{"compound": "trigonal Al2Te3", "space_group": "No. 164", "system": "+1.2% uniaxial strain along [11-20]", "method": "PBE+D3(BJ)", "V/N [Å^3/atom]": 26.7}